compound	space group	theory	remark	result
orthorhombic V₄ScSi₃	#38	r2SCAN	-	shortest V–V distance 2.45 Å; shortest V–Si bond length 2.48 Å; shortest Sc–Si bond length 2.58 Å
tetragonal GaZn₂Ta	#123	r2SCAN	-	shear modulus 90.4 GPa; modulus of elasticity 225 GPa; Poisson ratio 0.25; ρ_calc 10.7 g/cm³; bulk modulus (K) 148 GPa; universal anisotropy index A^U 0.02
quadruple perovskite TmCu3Mn4O12	Im-3	r²SCAN+U	-	D(EF) 0.14 per eV per atom
cubic InAg₂Sc	#225	r2SCAN	metallic, and in good metals electrons carry most of the heat	electronic thermal conductivity LσT at 300 K (Wiedemann–Franz) 36 W m-1 K-1; B/G ratio 3.38; longitudinal wave velocity 4.05 km/s; transverse wave speed cT 1.86 km/s; average acoustic velocity 2.10 km/s; Debye temperature 234 K; minimum lattice thermal conductivity κ_min 0.60 W m-1 K-1
Ba2Co4O7Cl	P-1	r²SCAN+U	-	Vzz(Cl) -0.79 ×10²¹ V/m²; Cl-site field-gradient asymmetry parameter 0.01; absolute value of the nuclear quadrupole coupling constant of chlorine 1.55 MHz; highest nuclear quadrupole resonance frequency of chlorine 0.776 MHz
orthorhombic Al₃Zn₅	#65	r2SCAN	-	C_abs/V of a small sphere in water (400–700 nm) 5.8 μm²/μm³; C_abs/V of a small sphere in water (700–1350 nm) 0.47 μm²/μm³
tetragonal Ag₃PdHf₂	#99	r2SCAN	-	mean Bader atomic volume of hafnium 14.3 Å^3; mean Bader atomic volume of palladium 20.1 Å^3; mean Bader atomic volume of silver 19.7 Å^3
monoclinic ZrYTe₃	#12	r²SCAN+rVV10	-	worst-axis ρ0λ 45.4 ×10⁻¹⁶ Ω m²
orthorhombic PtIrRuTa	#47	r2SCAN	-	ε2^inter(0.5 eV) 16; ε2^inter(0.75 eV) 23; ε2^inter(1 eV) 25; ε2^inter(1.25 eV) 26; ε2^inter(1.5 eV) 24; ε2^inter(2 eV) 36
orthorhombic C₆H₈NNaO₅	#46	r²SCAN+rVV10	-	Vzz(Na) 0.80 ×10²¹ V/m²; Na-site field-gradient asymmetry parameter 0.04; absolute value of the nuclear quadrupole coupling constant of sodium 2.02 MHz; highest nuclear quadrupole resonance frequency of sodium 1.01 MHz; Vzz(N) -2.50 ×10²¹ V/m²; N-site field-gradient asymmetry parameter 0.57
rhombohedral C₁₆H₁₃N₃O₃	#146	r²SCAN+rVV10	-	in-plane electron effective mass m*ab 5.2 m_0; electron effective mass me* along the c direction 1.9 m_0
Cu2NiInS4	I-42m	r²SCAN+SOC	-	mL(Ni) with spins along the c direction 0.095 μ_B; μ_orb of Ni (spins ∥ a) 0.088 μ_B
Ag2AuTe5	C2/m	r²SCAN+rVV10	-	elastic tensor component C44 12.3 GPa; elastic tensor component C55 13.9 GPa; elastic tensor component C66 11.9 GPa; elastic tensor component C15 -2.3 GPa; elastic tensor component C25 -1.3 GPa; elastic tensor component C35 -2.1 GPa
orthorhombic RhHf₃N	#63	r2SCAN	-	heat of formation -1.23 eV/atom
tetragonal AuRbO	#139	r2SCAN	-	in-plane electron effective mass m*ab 0.32 m_0; electron effective mass me* along the c direction 6.0 m_0
La4Mg7Si6	C2/m	r2SCAN	-	saturation magnetisation μ_0M_s 0.022 T; spin polarization at EF 25 %